Within r2SCAN-L, Se(S) in Sc2SbS in R-3m (1 in 7) is found to have a DOS within ~0.4 eV of EF of 0.469 states/eV per atom.

Within HISS, N(i)[0] in Mg3La4Ag in P4/mmm (32-atom cell) is found to have a DOS within ~0.4 eV of EF of 0.728 states/eV per atom.

Within DFT (r2SCAN), Ag(Au) (6-fold site) in Au3Sb2 in P21/c (1 in 18) is found to have a DOS within ~0.4 eV of EF of 0.367 states/eV per atom.

ordered NbW0.5Mo0.5 in F-43m was studied in DFT (PBEsol), where its DOS within ~0.4 eV of EF equals 0.640 states/eV per atom.